Computed values

Mo3B4 (space group Immm) by r2SCAN => formation energy -0.43 eV per atom
TiSn2S6 (space group No. 148) by r2SCAN+D3(BJ) => formation energy -0.84 eV per atom
Pt6GeSi2 (space group No. 63) by SCAN (remark: doubtful: it includes the strain energy of another functional's geometry) => formation energy -0.77 eV per atom
P8Te9 (space group No. 166) by rev-vdW-DF2 => formation energy 0.17 eV per atom
VTl2F4 (space group No. 139) by r2SCAN => formation energy -2.42 eV per atom
VCo3Se6 (space group No. 148) by PBEsol => formation energy -0.46 eV per atom
PdCo3 (space group No. 187) by PBEsol => formation energy 0.08 eV per atom
TaNi7 (space group No. 187) by rVV10 (remark: doubtful: it includes the strain energy of another functional's geometry) => formation energy -0.11 eV per atom
CrNb2AlC3 (space group No. 160) by OFR2 (remark: doubtful: it includes the strain energy of another functional's geometry) => formation energy -0.29 eV per atom
MnPt4Ni3 (space group No. 139) by PET-OMat-S (machine-learned potential) => formation energy -0.21 eV per atom
Al5N3O3 (space group Pmm2) by SevenNet-l3i5 (machine-learned potential) => formation energy -2.08 eV per atom
LaRu12B6 (space group No. 166) by HSE06 => formation energy -0.31 eV per atom
Y3LuSc2O9 (space group No. 156) by WC (remark: doubtful: it includes the strain energy of another functional's geometry) => formation energy -3.65 eV per atom
CoFeAl (space group No. 107) by RPA@PBEsol (remark: doubtful: it includes the strain energy of another functional's geometry) => formation energy -0.22 eV per atom
C10H8I2N2Pd (space group No. 15) by PBEsol (remark: doubtful: it includes the strain energy of another functional's geometry) => formation energy -0.09 eV per atom
Ta2GaSi (space group No. 194) by PBEsol => formation energy -0.06 eV per atom
MgGa2SiAs4 (space group Ama2) by LDA (remark: doubtful: it includes the strain energy of another functional's geometry) => formation energy -0.25 eV per atom
MgAg2ZrSe4 (space group No. 82) by AM05 => formation energy -0.71 eV per atom
Hf2VS2Se4 (space group P-3m1) by PBEsol (remark: doubtful: it includes the strain energy of another functional's geometry) => formation energy -1.22 eV per atom
Co4ZnIn3 (space group No. 123) by PBEsol => formation energy 0.09 eV per atom
Ti2Fe2RhPdAl2 (space group No. 115) by PET-OMat-S (machine-learned potential) => formation energy -0.67 eV per atom
In3Ga4P6As (space group R3m) by vdW-DF3-opt1 (remark: doubtful: it includes the strain energy of another functional's geometry) => formation energy -0.27 eV per atom
ScSiO (space group R-3m) by LDA => formation energy -2.32 eV per atom
YAuGa (space group No. 12) by SevenNet-0 (machine-learned potential) => formation energy -0.81 eV per atom